DFT results

| formula | symmetry | functional | density of states within about 0.2 eV of the Fermi level [states/eV per atom] |
|---|---|---|---|
| Rh₅Pd | P3̄m1, trigonal | DFT (PBEsol) | 1.411 |